Simulation summary

rhombohedral Ca3VI8 in R-3m, rhombohedral
functional: r2SCAN+U+rVV10 shifted to the HSE06 gap
RI at 589 nm (polarization ⊥ c): 2.01
index of refraction along c at a wavelength of 589 nm: 1.98